GGA-PBEsol gives TiTaMoAl (space group Pmmm, no. 47) (remark: doubtful: it relaxed to a cell whose proportions differ from the given one's by over 8%) a bulk modulus B0 of 179 GPa.
GGA-PBEsol predicts that CsGaBr3 (space group C2/m) has a bulk modulus B0 of 7 GPa.
r²SCAN gives Mn2FeAl (space group P4/mmm) (remark: doubtful: it relaxed to a cell whose proportions differ from the given one's by over 8%) a bulk modulus B0 of 130 GPa.
HSE gives LaYSbSe (space group P2/m, no. 10) a bulk modulus B0 of 67 GPa.
r²SCAN gives Ba10LaMg (space group I4/mmm, no. 139) a bulk modulus B0 of 9 GPa.
GGA-PBEsol gives InGa3PBi3 (space group Pmm2, no. 25) a bulk modulus B0 of 46 GPa.
GGA-PBEsol gives Na2CdGeSeS3 (space group Cm, no. 8) a bulk modulus B0 of 31 GPa.
r²SCAN gives PtCd5 (space group Cmmm, no. 65) a bulk modulus B0 of 85 GPa.